{"formula": "tetragonal Nb5Ge3(102) surface", "xc": "r2SCAN+rVV10", "WF [eV]": 4.22}